Relaxed structures from a DFT study of a Ge dangling bond (backed by three Si) near the interface of SiO2 on relaxed Si0.75Ge0.25(001)

They can include metastable forms and reference structures, such as a clean host or a free molecule. Learned potentials proposed many of the starting structures, and made any amorphous part.

A reaction's end (Ge24H4O72Si112), relaxed in r2SCAN:
212
Lattice="10.9898 0 0 0 10.9898 0 0.0872 0.6446 30.3031" pbc="T T T"
H 2.735 8.364 0.04
Ge 6.688 1.378 0.108
O 10.666 5.25 0.153
O 10.851 0.401 0.36
O 5.26 9.134 0.422
O 3.484 10.95 0.362
Ge 1.738 7.326 0.537
Si 4.717 4.66 0.717
Si 6.561 6.263 0.711
Si 0.945 1.534 0.841
Si 9.827 10.181 0.771
Si 9.502 4.392 0.892
Si 7.894 0.075 1.734
Si 5.743 8.231 1.699
Si 2.743 0.405 1.779
Si 5.646 2.808 1.87
Si 2.9 5.704 1.874
Si 0.101 8.498 1.915
Si 10.883 3.037 2.183
Si 8.193 5.672 2.259
H 8.57 1.205 2.684
Si 4.155 1.63 3.237
Si 4.216 7.101 3.232
Si 1.55 9.82 3.212
Si 1.485 4.381 3.284
Si 9.683 7.153 3.316
Si 6.896 9.661 3.276
Si 6.912 4.128 3.424
Si 9.731 1.736 3.677
Ge 5.484 0.136 4.592
Si 2.865 8.462 4.636
Si 2.814 2.972 4.653
Ge 5.515 5.637 4.665
Ge 0.058 5.721 4.675
Si 8.329 8.462 4.707
Ge 0.102 11.082 4.696
Si 8.253 2.976 4.941
Ge 6.865 1.486 6.135
Ge 1.447 1.606 6.079
Si 4.135 4.303 6.098
Ge 1.465 7.114 6.071
Ge 6.942 7.05 6.068
Si 4.159 9.801 6.075
Si 9.661 9.785 6.124
Si 9.693 4.366 6.157
Si 5.536 8.446 7.433
Si 2.813 0.181 7.456
Si 8.309 0.162 7.492
Si 5.502 2.934 7.47
Si 0.049 2.959 7.478
Si 2.797 5.686 7.46
Si 8.305 5.7 7.5
Si 0.052 8.444 7.483
Si 4.144 1.574 8.83
Si 9.662 1.578 8.819
Si 1.439 4.305 8.818
Si 6.931 4.281 8.81
Si 4.162 7.078 8.794
Si 9.654 7.084 8.841
Si 1.445 9.802 8.825
Si 6.924 9.78 8.81
Si 8.314 2.941 10.186
Si 2.807 2.959 10.186
Ge 11.01 5.649 10.193
Ge 5.52 5.668 10.169
Si 2.82 8.435 10.188
Si 8.28 8.451 10.186
Ge 0.05 11.176 10.207
Ge 5.542 11.17 10.194
Ge 1.456 1.61 11.621
Ge 6.952 1.593 11.617
Si 4.149 4.301 11.58
Si 9.644 4.274 11.605
Ge 1.44 7.035 11.586
Ge 6.913 7.07 11.588
Si 4.172 9.786 11.582
Si 9.63 9.79 11.562
Si 8.281 5.657 12.94
Si 10.972 8.399 12.892
Si 2.859 11.179 12.949
Si 0.044 2.972 13.012
Si 5.55 3.012 12.959
Si 2.786 5.613 12.987
Si 5.504 8.424 12.979
Si 8.331 11.16 12.975
Si 1.379 9.783 14.141
Si 4.254 1.598 14.296
Si 9.659 1.598 14.335
Si 4.083 7.048 14.313
Si 9.655 6.984 14.286
Si 6.97 9.743 14.289
Si 1.441 4.275 14.434
Si 6.877 4.409 14.359
Si 8.285 3.022 15.633
Si 2.645 8.419 15.566
Si 8.336 8.375 15.65
Ge 0.077 11.139 15.636
Si 2.824 2.824 15.743
Ge 5.677 11.173 15.656
Ge 0.06 5.725 15.814
Ge 5.467 5.811 15.793
Ge 3.751 10.143 16.707
Si 2.012 0.816 16.844
Si 10.116 9.34 16.85
Si 7.107 1.58 17.003
Si 0.879 7.701 16.972
Si 4.198 4.232 17.074
Si 6.886 7.252 17.147
Ge 9.744 4.138 17.183
H 10.751 3.071 17.631
O 8.353 0.961 17.908
O 7.522 6.119 18.12
O 3.262 5.069 18.18
O 6.311 8.397 18.189
H 3.944 9.741 18.158
Si 5.46 2.621 18.269
O 9.722 9.761 18.402
O 1.838 0.667 18.508
O 1.108 7.596 18.622
O 4.338 1.495 18.694
Si 8.725 5.417 18.935
Si 8.83 10.936 19.07
O 0.853 5.105 19.3
Si 2.891 1.502 19.42
O 2.225 2.954 19.377
Si 2.347 4.529 19.407
O 9.748 6.585 19.44
O 6.087 3.146 19.667
Si 0.36 6.604 19.663
Si 6.453 9.063 19.663
O 7.468 10.313 19.684
O 9.71 0.713 20.208
O 5 9.587 20.185
O 8.069 4.738 20.261
Si 6.611 4.216 20.739
O 2.956 4.914 20.843
O 5.524 5.409 20.827
O 6.99 7.993 20.771
O 3.123 1.062 20.944
O 3.779 7.38 20.876
O 0.754 6.903 21.194
Si 4.098 5.887 21.401
Si 4.184 8.856 21.39
Si 10.248 11.294 21.687
O 2.86 9.648 21.843
O 9.926 9.718 21.832
O 0.843 0.469 21.958
O 6.745 3.451 22.144
Si 2.428 11.192 22.117
Si 6.731 8.023 22.378
O 5.255 8.673 22.617
Si 0.42 6.619 22.746
O 9.439 1.131 22.811
O 6.853 6.524 22.942
O 4.031 5.836 23.009
O 10.906 5.124 23.119
O 10.098 7.471 23.106
Si 9.436 8.919 23.139
O 7.825 8.912 23.152
O 2.975 0.59 23.582
O 1.732 6.958 23.641
O 4.982 2.223 23.738
Si 6.331 3.089 23.658
Si 9.049 1.823 24.219
Si 3.09 6.301 24.245
O 7.489 2.17 24.27
O 9.924 3.148 24.398
Si 10.032 4.742 24.436
Si 7.032 5.855 24.407
O 6.176 4.481 24.477
O 8.585 5.454 24.546
O 9.945 9.567 24.491
Si 3.933 1.373 24.627
O 2.782 5.003 25.14
O 3.884 7.379 25.147
O 3.019 2.418 25.446
O 9.315 0.878 25.492
O 6.488 6.927 25.502
O 4.668 11.405 25.715
O 10.836 5.18 25.762
Si 10.062 10.481 25.779
O 0.652 10.712 26.004
Si 3.16 3.841 26.182
Si 5.118 7.499 26.199
O 5.22 9.038 26.677
O 4.612 4.033 26.86
Si 4.488 10.447 27.029
O 9.42 9.753 27.078
O 2.897 10.232 27.242
Si 10.579 5.119 27.348
O 2.168 3.875 27.432
Si 1.436 10.855 27.407
O 4.848 6.577 27.501
O 9.089 5.657 27.696
O 1.378 1.41 27.823
O 10.712 3.594 27.927
Si 5.144 5.056 27.992
O 0.681 6.12 28.029
O 6.719 4.72 28.096
Si 1.174 2.936 28.261
O 5.03 11.058 28.432
Si 10.067 9.492 28.534
O 0.629 9.988 28.513
Si 7.958 5.436 28.826
O 10.102 7.953 28.974
O 4.45 4.896 29.448
Si 0.336 6.955 29.378
O 7.381 6.813 29.506
O 9.251 10.302 29.663
O 1.51 3.029 29.832
O 8.593 4.498 30.004
Si 5.082 11.267 30.078

A reaction's end (Ge24H4O72Si112), relaxed in r2SCAN:
212
Lattice="10.9898 0 0 0 10.9898 0 0.0872 0.6446 30.3031" pbc="T T T"
H 2.708 8.409 0.062
Ge 6.787 1.331 0.208
O 10.657 5.27 0.152
O 10.917 0.364 0.31
O 5.305 9.124 0.419
O 3.539 10.956 0.391
Ge 1.677 7.398 0.545
Si 4.595 4.953 0.61
Si 6.609 6.29 0.729
Si 0.965 1.523 0.828
Si 9.82 10.232 0.805
Si 9.526 4.356 0.878
H 4.733 3.624 1.462
Si 5.787 8.259 1.724
Si 2.753 0.385 1.792
Si 2.798 5.782 1.901
Si 0.061 8.528 1.943
Si 8.128 0.288 2.001
Si 5.838 2.533 2.053
Si 10.827 2.952 2.187
Si 8.213 5.619 2.267
Si 4.224 7.111 3.232
Si 1.537 9.821 3.238
Si 4.145 1.542 3.32
Si 1.443 4.319 3.266
Si 9.68 7.131 3.329
Si 6.972 9.69 3.262
Si 9.515 1.53 3.47
Si 6.931 4.115 3.477
Si 2.86 8.451 4.644
Ge 5.518 11.055 4.641
Ge 0.065 0.134 4.664
Si 2.808 2.958 4.664
Ge 5.495 5.621 4.67
Ge 0.056 5.682 4.675
Si 8.334 8.443 4.72
Si 8.295 2.887 4.899
Ge 6.876 1.473 6.145
Ge 1.433 1.575 6.071
Si 4.13 4.284 6.106
Si 9.688 4.306 6.137
Ge 6.943 7.026 6.068
Ge 1.464 7.086 6.066
Si 4.157 9.759 6.102
Si 9.684 9.776 6.112
Si 5.541 8.41 7.449
Si 2.809 0.164 7.454
Si 0.056 2.933 7.479
Si 5.504 2.912 7.473
Si 2.795 5.667 7.466
Si 8.309 5.658 7.482
Si 0.054 8.424 7.477
Si 8.319 11.125 7.49
Si 4.144 1.552 8.829
Si 9.667 1.554 8.82
Si 1.438 4.283 8.82
Si 6.934 4.259 8.81
Si 4.163 7.051 8.805
Si 9.654 7.055 8.825
Si 1.449 9.779 8.824
Si 6.931 9.759 8.811
Si 2.81 2.939 10.187
Si 8.319 2.92 10.184
Ge 5.525 5.643 10.174
Ge 11.01 5.631 10.19
Si 2.823 8.418 10.191
Si 8.286 8.425 10.18
Ge 0.055 11.154 10.208
Ge 5.546 11.15 10.191
Ge 1.459 1.591 11.621
Ge 6.955 1.574 11.615
Si 4.152 4.279 11.583
Si 9.646 4.256 11.604
Ge 1.44 7.017 11.584
Ge 6.917 7.052 11.587
Si 4.176 9.771 11.583
Si 9.632 9.768 11.559
Si 8.285 5.641 12.94
Si 10.977 8.384 12.892
Si 0.049 2.957 13.01
Si 5.555 2.993 12.961
Si 2.789 5.597 12.985
Si 5.509 8.41 12.979
Si 8.335 11.142 12.972
Si 2.865 11.166 12.951
Si 1.382 9.771 14.139
Si 4.26 1.584 14.301
Si 9.662 1.583 14.332
Si 4.086 7.035 14.309
Si 9.66 6.97 14.284
Si 6.973 9.731 14.29
Si 1.446 4.26 14.434
Si 6.88 4.394 14.359
Si 8.291 3.009 15.63
Si 2.65 8.409 15.562
Si 8.344 8.364 15.647
Ge 0.083 11.129 15.635
Si 2.831 2.816 15.748
Ge 5.683 11.16 15.664
Ge 0.066 5.714 15.812
Ge 5.471 5.801 15.79
Ge 3.752 10.133 16.707
Si 2.015 0.81 16.845
Si 10.122 9.332 16.849
Si 7.115 1.573 17.007
Si 0.883 7.692 16.965
Si 4.204 4.229 17.08
Si 6.891 7.244 17.138
Ge 9.747 4.132 17.18
H 10.752 3.068 17.638
O 8.362 0.959 17.914
O 7.523 6.116 18.119
O 3.268 5.066 18.188
O 6.314 8.396 18.173
H 3.937 9.729 18.158
Si 5.471 2.619 18.274
O 9.731 9.757 18.402
O 1.845 0.665 18.511
O 1.115 7.59 18.615
O 4.343 1.494 18.685
Si 8.729 5.414 18.931
Si 8.84 10.93 19.072
O 0.858 5.105 19.314
Si 2.9 1.502 19.418
O 2.23 2.952 19.383
Si 2.353 4.528 19.415
O 9.751 6.584 19.435
Si 6.456 9.059 19.646
O 6.09 3.132 19.682
Si 0.363 6.607 19.66
O 7.477 10.305 19.682
O 9.719 0.705 20.213
O 5.003 9.583 20.173
O 8.073 4.734 20.256
Si 6.618 4.212 20.743
O 6.989 7.98 20.747
O 5.528 5.402 20.826
O 3.147 1.066 20.941
O 2.959 4.913 20.853
O 3.781 7.379 20.873
O 0.752 6.931 21.187
Si 4.105 5.887 21.402
Si 4.189 8.856 21.381
Si 10.269 11.308 21.693
O 2.873 9.656 21.844
O 9.959 9.734 21.862
O 0.864 0.492 21.955
Si 2.447 11.203 22.116
O 6.764 3.462 22.155
Si 6.739 8.019 22.354
O 5.265 8.669 22.603
Si 0.441 6.655 22.744
O 9.46 1.148 22.815
O 6.87 6.522 22.925
O 4.048 5.843 23.012
O 10.94 5.159 23.125
O 10.125 7.501 23.133
O 7.829 8.915 23.12
Si 9.437 8.936 23.156
O 2.998 0.605 23.581
O 1.761 7.004 23.622
Si 6.358 3.101 23.672
O 5.004 2.244 23.755
Si 9.077 1.848 24.22
Si 3.109 6.341 24.237
O 7.51 2.171 24.282
O 9.93 3.188 24.37
Si 10.055 4.777 24.434
Si 7.058 5.879 24.4
O 6.217 4.496 24.493
O 8.614 5.501 24.549
O 9.873 9.579 24.535
Si 3.936 1.405 24.63
O 3.909 7.43 25.123
O 2.785 5.065 25.156
O 3.009 2.469 25.412
O 9.385 0.932 25.505
O 6.51 6.97 25.478
O 4.646 11.453 25.748
O 10.856 5.188 25.771
Si 10.063 10.502 25.806
O 0.668 10.656 26.016
Si 3.152 3.878 26.172
Si 5.143 7.55 26.171
O 5.236 9.083 26.673
O 4.61 4.059 26.851
O 9.398 9.828 27.12
Si 4.496 10.483 27.056
O 2.91 10.251 27.3
O 2.169 3.894 27.427
Si 10.589 5.139 27.356
Si 1.434 10.855 27.424
O 4.877 6.616 27.468
O 9.09 5.668 27.688
O 1.362 1.427 27.78
O 10.723 3.62 27.951
Si 5.158 5.097 27.954
O 0.675 6.158 28.036
O 6.719 4.73 28.098
Si 1.183 2.945 28.258
O 0.616 10.013 28.54
O 5.067 11.091 28.452
Si 10.044 9.538 28.572
Si 7.968 5.438 28.823
O 10.073 7.985 28.974
O 4.439 4.986 29.415
Si 0.308 6.99 29.382
O 7.391 6.812 29.514
O 9.226 10.328 29.713
O 1.556 3.015 29.822
O 8.603 4.491 29.986
Si 5.133 11.266 30.104

A reaction's end (Ge24H4O72Si112), relaxed in r2SCAN:
212
Lattice="10.9898 0 0 0 10.9898 0 0.0872 0.6446 30.3031" pbc="T T T"
H 2.73 8.346 0.036
O 10.636 5.25 0.135
O 10.914 0.371 0.301
O 5.287 9.126 0.429
O 3.506 10.953 0.382
Ge 6.603 1.209 0.543
Ge 1.726 7.318 0.542
Si 4.69 4.708 0.703
Si 6.568 6.267 0.72
Si 0.952 1.537 0.828
Si 9.863 10.192 0.78
Si 9.503 4.367 0.894
Si 5.769 8.233 1.724
Si 2.734 0.404 1.798
Si 5.591 2.909 1.937
Si 2.874 5.7 1.888
Si 0.109 8.498 1.921
Si 8.203 0.208 2.047
Si 10.822 2.967 2.19
Si 8.203 5.664 2.259
Si 4.21 7.103 3.235
Si 1.536 9.827 3.235
Si 4.146 1.611 3.266
Si 1.443 4.337 3.266
Si 9.687 7.149 3.319
Si 6.94 9.669 3.273
Si 9.524 1.55 3.482
Si 6.925 4.159 3.469
Ge 5.502 0.117 4.604
Si 2.857 8.459 4.64
Ge 0.064 0.14 4.668
Si 2.799 2.97 4.659
Ge 5.501 5.649 4.684
Ge 0.052 5.698 4.67
Si 8.336 8.453 4.722
Si 8.273 2.908 4.884
Ge 6.868 1.489 6.135
Ge 1.437 1.583 6.069
Si 4.127 4.297 6.101
Si 9.681 4.318 6.123
Ge 6.945 7.045 6.078
Ge 1.459 7.098 6.065
Si 4.159 9.787 6.077
Si 9.679 9.788 6.115
Si 2.811 0.172 7.45
Si 5.538 8.438 7.44
Si 0.052 2.945 7.467
Si 5.498 2.925 7.469
Si 2.792 5.679 7.462
Si 8.308 5.668 7.481
Si 0.051 8.434 7.477
Si 8.311 11.141 7.485
Si 4.141 1.563 8.827
Si 9.663 1.568 8.813
Si 1.433 4.295 8.814
Si 6.929 4.271 8.806
Si 4.161 7.07 8.795
Si 9.651 7.065 8.825
Si 1.447 9.79 8.821
Si 6.926 9.776 8.81
Si 8.316 2.933 10.181
Si 2.805 2.951 10.182
Ge 11.008 5.641 10.189
Ge 5.521 5.659 10.167
Si 2.82 8.429 10.188
Si 8.282 8.437 10.177
Ge 0.05 11.166 10.201
Ge 5.542 11.164 10.192
Ge 1.455 1.602 11.618
Ge 6.952 1.587 11.613
Si 4.149 4.293 11.577
Si 9.643 4.267 11.602
Ge 1.438 7.028 11.582
Ge 6.913 7.063 11.585
Si 4.173 9.781 11.582
Si 9.63 9.779 11.556
Si 8.281 5.651 12.939
Si 10.973 8.394 12.889
Si 2.86 11.176 12.948
Si 0.045 2.966 13.009
Si 5.551 3.006 12.958
Si 2.787 5.608 12.984
Si 5.505 8.419 12.978
Si 8.332 11.153 12.97
Si 1.378 9.78 14.139
Si 4.255 1.595 14.297
Si 9.659 1.592 14.332
Si 4.083 7.044 14.31
Si 9.655 6.98 14.283
Si 6.97 9.74 14.288
Si 1.442 4.27 14.432
Si 6.876 4.405 14.359
Si 8.287 3.018 15.63
Si 2.646 8.418 15.563
Si 8.339 8.373 15.647
Ge 0.078 11.138 15.634
Si 2.827 2.825 15.746
Ge 5.678 11.171 15.659
Ge 0.063 5.723 15.811
Ge 5.468 5.811 15.793
Ge 3.748 10.144 16.706
Si 2.011 0.819 16.844
Si 10.118 9.339 16.848
Si 7.109 1.58 17.005
Si 0.88 7.7 16.968
Si 4.2 4.235 17.08
Si 6.888 7.252 17.143
Ge 9.744 4.14 17.18
H 10.751 3.075 17.636
O 8.355 0.963 17.912
O 7.524 6.124 18.122
O 3.268 5.071 18.192
O 6.313 8.4 18.184
H 3.937 9.742 18.158
Si 5.465 2.624 18.272
O 9.725 9.761 18.401
O 1.839 0.675 18.509
O 1.11 7.597 18.619
O 4.338 1.5 18.69
Si 8.729 5.42 18.934
Si 8.835 10.935 19.07
O 0.858 5.111 19.316
Si 2.894 1.507 19.42
O 2.226 2.958 19.391
Si 2.352 4.534 19.42
O 9.75 6.588 19.443
O 6.085 3.142 19.678
Si 0.362 6.612 19.665
Si 6.455 9.065 19.657
O 7.474 10.312 19.687
O 9.717 0.711 20.209
O 5.002 9.591 20.181
O 8.072 4.738 20.258
Si 6.617 4.214 20.744
O 5.529 5.406 20.837
O 6.987 7.991 20.764
O 3.133 1.065 20.943
O 2.959 4.918 20.857
O 3.785 7.383 20.875
O 0.755 6.929 21.193
Si 4.105 5.892 21.407
Si 4.187 8.861 21.387
Si 10.258 11.301 21.688
O 2.864 9.653 21.844
O 9.943 9.726 21.845
O 0.852 0.483 21.961
Si 2.437 11.198 22.116
O 6.764 3.455 22.151
Si 6.733 8.029 22.37
O 5.258 8.68 22.614
Si 0.434 6.649 22.748
O 9.444 1.135 22.811
O 6.857 6.532 22.942
O 4.043 5.854 23.017
O 10.931 5.152 23.127
O 10.112 7.492 23.125
O 7.827 8.92 23.14
Si 9.436 8.933 23.148
O 2.989 0.597 23.582
O 1.749 6.996 23.636
O 4.996 2.234 23.745
Si 6.35 3.095 23.666
Si 9.065 1.837 24.215
Si 3.1 6.331 24.246
O 7.499 2.164 24.282
O 9.921 3.175 24.363
Si 10.042 4.765 24.432
Si 7.044 5.871 24.408
O 6.201 4.488 24.487
O 8.6 5.487 24.547
O 9.909 9.581 24.513
Si 3.935 1.394 24.626
O 2.778 5.038 25.143
O 3.895 7.406 25.153
O 3.016 2.448 25.427
O 9.371 0.918 25.5
O 6.497 6.946 25.502
O 4.658 11.432 25.733
O 10.837 5.173 25.773
Si 10.072 10.498 25.793
O 0.673 10.676 26.011
Si 3.152 3.865 26.173
Si 5.131 7.521 26.202
O 5.232 9.062 26.69
O 4.605 4.055 26.855
Si 4.496 10.469 27.041
O 9.411 9.803 27.1
O 2.913 10.25 27.296
O 2.158 3.89 27.42
Si 10.574 5.121 27.358
Si 1.438 10.857 27.422
O 4.867 6.597 27.505
O 9.079 5.647 27.704
O 1.374 1.422 27.798
O 10.712 3.6 27.95
Si 5.14 5.072 27.991
O 0.667 6.137 28.028
O 6.708 4.707 28.117
Si 1.18 2.943 28.26
O 5.067 11.095 28.441
O 0.623 10.003 28.53
Si 10.054 9.52 28.554
Si 7.951 5.432 28.837
O 10.085 7.973 28.971
O 4.435 4.91 29.441
Si 0.313 6.966 29.38
O 7.38 6.814 29.51
H 7.402 2.391 29.615
O 9.237 10.324 29.691
O 1.548 3.027 29.825
O 8.566 4.482 30.016
Si 5.067 11.225 30.081

A reaction's end (Ge24H4O72Si112), relaxed in r2SCAN:
212
Lattice="10.9898 0 0 0 10.9898 0 0.0872 0.6446 30.3031" pbc="T T T"
H 2.802 8.307 0.014
Ge 6.764 1.361 0.198
O 10.681 5.25 0.155
O 10.881 0.406 0.364
O 5.295 9.146 0.418
O 3.522 10.974 0.371
Ge 1.82 7.253 0.508
Si 4.748 4.651 0.726
Si 6.574 6.275 0.714
Si 10.092 10.038 0.701
Si 0.964 1.567 0.86
Si 9.518 4.377 0.884
Si 5.758 8.251 1.709
H 8.982 10.316 1.73
Si 2.767 0.426 1.783
Si 5.685 2.822 1.905
Si 2.921 5.651 1.895
Si 0.238 8.408 1.933
Si 7.843 0.466 2.127
Si 10.807 2.981 2.209
Si 8.208 5.667 2.25
Si 4.208 7.11 3.23
Si 1.564 9.853 3.232
Si 4.161 1.647 3.256
Si 1.436 4.348 3.279
Si 9.681 7.159 3.309
Si 6.873 9.695 3.305
Si 9.48 1.569 3.48
Si 6.917 4.158 3.455
Ge 0.035 0.14 4.643
Ge 5.454 0.145 4.637
Si 2.86 8.469 4.643
Si 2.792 2.979 4.657
Ge 0.047 5.718 4.676
Ge 5.5 5.657 4.673
Si 8.328 8.483 4.705
Si 8.261 2.938 4.898
Ge 6.858 1.506 6.143
Ge 1.418 1.588 6.052
Si 4.122 4.309 6.096
Si 9.678 4.337 6.134
Ge 1.455 7.114 6.069
Ge 6.946 7.055 6.064
Si 4.139 9.793 6.101
Si 9.67 9.797 6.114
Si 5.539 8.445 7.439
Si 2.784 0.182 7.454
Si 8.304 0.164 7.484
Si 5.487 2.94 7.474
Si 0.046 2.953 7.465
Si 2.789 5.689 7.46
Si 8.3 5.683 7.484
Si 0.042 8.446 7.479
Si 4.126 1.574 8.824
Si 9.655 1.58 8.814
Si 1.429 4.303 8.811
Si 6.92 4.285 8.809
Si 4.157 7.079 8.795
Si 9.643 7.077 8.828
Si 1.431 9.801 8.829
Si 6.921 9.786 8.81
Si 8.306 2.943 10.181
Si 2.797 2.961 10.185
Ge 11.001 5.649 10.186
Ge 5.513 5.67 10.171
Si 2.813 8.438 10.187
Si 8.275 8.448 10.179
Ge 0.037 11.178 10.207
Ge 5.531 11.174 10.188
Ge 1.447 1.611 11.62
Ge 6.943 1.595 11.612
Si 4.142 4.301 11.579
Si 9.636 4.276 11.601
Ge 1.432 7.035 11.582
Ge 6.906 7.073 11.587
Si 4.165 9.79 11.581
Si 9.621 9.789 11.56
Si 8.274 5.659 12.938
Si 10.967 8.401 12.889
Si 2.853 11.184 12.948
Si 0.037 2.975 13.01
Si 5.543 3.013 12.959
Si 2.779 5.615 12.985
Si 5.498 8.428 12.979
Si 8.321 11.161 12.972
Si 1.373 9.787 14.139
Si 4.248 1.601 14.297
Si 9.652 1.599 14.332
Si 9.649 6.987 14.284
Si 4.077 7.051 14.312
Si 6.962 9.746 14.29
Si 1.435 4.277 14.433
Si 6.871 4.411 14.358
Si 8.28 3.024 15.631
Si 2.64 8.424 15.564
Si 8.332 8.379 15.649
Ge 0.072 11.143 15.634
Si 2.819 2.829 15.745
Ge 5.671 11.177 15.659
Ge 0.056 5.729 15.812
Ge 5.463 5.816 15.793
Ge 3.743 10.148 16.708
Si 2.004 0.823 16.845
Si 10.112 9.344 16.848
Si 7.104 1.584 17.005
Si 0.874 7.705 16.969
Si 4.195 4.237 17.077
Si 6.884 7.255 17.146
Ge 9.74 4.143 17.179
H 10.747 3.078 17.631
O 8.35 0.968 17.913
O 7.521 6.123 18.122
O 3.265 5.073 18.19
O 6.311 8.399 18.192
H 3.934 9.745 18.159
Si 5.459 2.625 18.271
O 9.72 9.766 18.401
O 1.833 0.676 18.51
O 1.105 7.6 18.62
O 4.334 1.5 18.693
Si 8.725 5.42 18.935
Si 8.83 10.939 19.071
O 0.855 5.111 19.31
Si 2.889 1.508 19.422
O 2.224 2.959 19.39
Si 2.349 4.535 19.416
O 9.747 6.588 19.445
O 6.081 3.145 19.675
Si 0.359 6.611 19.663
Si 6.453 9.067 19.663
O 7.47 10.316 19.688
O 9.712 0.713 20.21
O 5 9.592 20.187
O 8.068 4.737 20.259
Si 6.612 4.215 20.743
O 5.527 5.409 20.836
O 6.989 7.997 20.774
O 3.125 1.064 20.945
O 2.956 4.921 20.854
O 3.785 7.385 20.882
O 0.754 6.92 21.193
Si 4.102 5.891 21.409
Si 4.186 8.862 21.393
Si 10.252 11.298 21.688
O 2.86 9.652 21.847
O 9.936 9.721 21.839
O 0.846 0.478 21.965
O 6.754 3.454 22.149
Si 2.431 11.197 22.119
Si 6.732 8.032 22.38
O 5.257 8.686 22.621
Si 0.426 6.63 22.745
O 9.438 1.129 22.813
O 6.851 6.534 22.95
O 4.039 5.846 23.017
O 10.908 5.134 23.11
O 10.106 7.48 23.118
Si 9.439 8.925 23.144
O 7.83 8.918 23.154
O 2.982 0.593 23.586
O 1.737 6.963 23.643
O 4.984 2.231 23.744
Si 6.337 3.092 23.663
Si 9.051 1.829 24.217
O 7.488 2.164 24.277
Si 3.095 6.309 24.251
O 9.915 3.161 24.38
Si 10.032 4.753 24.426
Si 7.033 5.864 24.413
O 6.186 4.484 24.484
O 8.589 5.471 24.548
O 9.94 9.574 24.502
Si 3.938 1.378 24.631
O 2.79 5.009 25.145
O 3.883 7.391 25.157
O 9.338 0.897 25.497
O 3.022 2.421 25.451
O 6.486 6.934 25.511
O 4.674 11.411 25.722
O 10.841 5.178 25.754
Si 10.07 10.493 25.782
O 0.664 10.702 26.017
Si 3.164 3.845 26.186
Si 5.117 7.508 26.21
O 5.223 9.047 26.697
O 4.615 4.036 26.868
Si 4.506 10.465 27.047
O 9.416 9.774 27.085
Si 10.578 5.12 27.338
O 2.914 10.257 27.276
O 2.169 3.876 27.433
Si 1.446 10.865 27.419
O 4.845 6.581 27.509
O 9.092 5.67 27.683
O 1.365 1.416 27.837
O 10.708 3.597 27.923
Si 5.149 5.061 27.998
O 0.69 6.111 28.018
O 6.726 4.731 28.093
Si 1.171 2.947 28.266
O 5.066 11.091 28.44
Si 10.075 9.478 28.522
O 0.634 9.991 28.522
Si 7.965 5.452 28.82
O 10.125 7.944 28.963
Si 0.356 6.938 29.373
O 4.466 4.892 29.457
O 7.39 6.83 29.502
O 9.296 10.282 29.699
O 1.511 3.048 29.836
O 8.604 4.51 29.987
Si 5.121 11.281 30.092
